First-principles data

Q: What does DFT (PBEsol) give for monoclinic Al<sub>6</sub>Ag<sub>5</sub> (space group #12)?
A: The Debye temperature from elastic wave velocities is 338.2 K.

Q: What does MACE-MPA-0+D3(BJ) (machine-learned potential) give for triclinic PbTiCaO<sub>5</sub> (space group #2)?
A: The Debye temperature from elastic wave velocities is 430.0 K.

Q: What does EAM (force field) give for Co3Ni2Ag3 (space group Cmmm)?
A: The Debye temperature from elastic wave velocities is 299.8 K.

Task: estimate the MACE-MPA-0 (machine-learned potential) result for monoclinic Ga<sub>3</sub>Ag<sub>8</sub> (space group #12).
Answer: Debye temperature from elastic wave velocities 155.6 K